First-principles data

According to HSE06, W on Si's site near the interface of SiO2 on Si(001) (model 3) (1.4 Å into the amorphous SiO2 from interface 2, at a site bonded to 4 O) (remark: one site in one model; one charge is only metastable; a lower electronic state wasn't relaxed; not converged with the cell's size; this method missed its lab check) has a vertical level above valence band of Si (charge +2 to +1) of -0.17 eV, a relaxation energy after the vertical transition (charge +2 to +1) of 0.58 eV and a mass-weighted displacement ΔQ between the charge states (+2/+1) of 3.3 amu^½ Å.

At the r²SCAN+rVV10 level, the reaction Si-H + NH3 → Si-NH2 + H2 of one molecule with one Si-H bond in a-Si:H with C_H = 10 at.% (simulation cell: H12Si108) (at one 1.5 Å bond picked for a low transition state, with the attacked Si bonded to H at 1.50, Si at 2.32, Si at 2.36 and Si at 2.37 Å, and the leaving H to 1 Si, at the transition state) (remark: a learned potential made the glass; the highest of 2 saddles) shows an imaginary wavenumber with the rest of the glass held still of 143 cm-1, a distance from the attacked Si to the leaving H of 1.76 Å, a distance from the attacked Si to the molecule's N of 1.96 Å, a distance from the molecule's N to the transferred H of 1.03 Å and a distance from the leaving H to the transferred H of 2.38 Å.

At the r²SCAN+rVV10 level, SiMe3Cl adsorbed on AlN(10-10), with one F on each top Al and one H on each top N (coverage 1.08 per nm², intact) shows a shortest nonbonded distance from adsorbate Cl to surface H of 2.63 Å and a largest change in Si-Cl bond length on adsorption of 0.020 Å.

At the r2SCAN level, Zn diffusion along the Σ11 (113)[1-10] symmetric tilt grain boundary in fcc Rh (remark: this method missed its lab check) shows a migration barrier of the pair of substitutional Zn and a vacancy on Rh sites (along [1-10]) of 0.92 eV and a migration barrier of the pair of substitutional Zn and a vacancy on Rh sites (along [33-2]) of 1.71 eV.